Computed values

orthorhombic ordered Mg0.375Cd0.5Zn0.125O in Pmm2, neutral Mg vacancy (V_Mg) (site 2 of 2), 32-atom simulation cell, with respect to the elemental phases | DFT (PBEsol) | formation energy: 7.12 eV